{"formula": "Se vacancy decorated with F near the amorphous Al2O3/monolayer WSe2 interface", "case": "1.6 Å inside the WSe2 monolayer, measured from interface 1", "xc": "TASK", "remark": "one site in one model; one charge is only metastable; includes a wider rearrangement of the stack; the same calculation in HSE06 missed its lab check", "trap level E_t(0/-1) measured from E_V of the WSe2 monolayer [eV]": -0.35}
{"formula": "vacancy on a W site near the interface of amorphous HfO2 on monolayer WSe2", "case": "depth 3.2 Å in the WSe2 monolayer from interface 2, 6 Se neighbours", "xc": "r2SCAN+rVV10", "remark": "one site in one model; the carrier is trapped on other atoms nearby; a broken-symmetry spin state; the same calculation in HSE06 missed its lab check", "trap level E_t(-1/-2) measured from E_V of the WSe2 monolayer [eV]": 0.57}